MgZnO2 (space group Cmmm)
functional: MACE-MPA-0 (machine-learned potential)
E_f: -2.1 eV per atom

olivine LiFeAsO₄
functional: DFT-LDA
E_f: -1.6 eV per atom

Pb2HgSeTe2 (space group P-3m1)
functional: GGA-PBEsol
remark: doubtful: it includes the strain energy of another functional's geometry
E_f: -0.3 eV per atom

HfGeN₂ (space group P4/mmm, tetragonal)
functional: RPBE
E_f: -0.3 eV per atom